DFT results

SnS₂ (#141), lead-on-tin substitution, on 1 of 8 sublattice sites by DD-r2SCANH -> calculated widest band gap in the vicinity of the Fermi level 1.470 eV, calculated gap between the highest occupied and lowest unoccupied levels 1.470 eV [expt.: undoped SnS2 (P-3m1): band gap 2.2 eV (298 K, direct)]
La₂RuSi (112̄0) (#160), film 10.4 angstroms in thickness by r2SCAN+SOC -> E_vac − EF 3.02 eV
8H-SiC (#186), indium-on-silicon substitution (site 3 of 4), In doping level: 12.5% by r2SCAN0 -> calculated gap between the highest occupied and lowest unoccupied levels 0.000 eV
Cu₂HgSiSeSTe₂ (#8) by MS0 (remark: doubtful: it includes the strain energy of another functional's geometry) -> energy relative to the composition-weighted average of Cu₂HgSiS₂Te₂ and Cu₂HgSiSe₂Te₂ in their Fmm2 forms -3.851 meV per atom
CdHgTe2 (I-42d), Au substituting for Cd, 1 in 8 by PBEsol (remark: doubtful) -> total spin moment ms of the cell 0.420 μ_B, maximum site-projected spin moment 0.056 μ_B
CaB₂C₂ (#140), indium-on-calcium substitution, on 1 of 8 sublattice sites by r2SCAN -> substitutional energy 4.60 eV
Sc5HfZn6, (010) film, about 14 Å thick ({110} on the underlying cubic axes) by SOGGA -> N(E) within ~0.2 eV of EF 1.087 states/eV per atom
Sc2InSe (R-3m), (11-20) surface, 7.3 Å film by LDA -> calculated electronic band gap 0.00 eV
YTeBr (#59) by mBEEF (remark: doubtful) -> hole effective mass (harmonic mean over directions) 0.548 m₀
HfTaN (P4/nmm), Bi substituting for Ta, 1 in 8 by r2SCAN -> substitutional energy 3.25 eV
Na₅InS₄ (1 0 0) (#11), film 13.4 angstroms in thickness by EV93 -> CBM depth below vacuum 1.76 eV
MgAu₂F₈ (#12), sulfur-on-fluorine substitution (site 1 of 3), on 1 of 24 sublattice sites by HSE06+D3 -> unit-cell edge length a 9.072 angstrom, lattice parameter b 6.493 angstrom, c lattice constant 5.620 angstrom, average nearest-neighbor distance at the 2-coordinate dopant site 2.375 angstrom, lattice volume change on a per-atom basis 4.717 %